Simulation summary

Q: What does r2SCAN+D4 give for ordered Zr₀.₅Ti₀.₅Te₂ (space group No. 10)?
A: The ρ is 6.08 g cm⁻³, the decomposition energy (negative if stable) is 15 meV/atom and the Fermi-level density of states is 0.32 per eV per atom.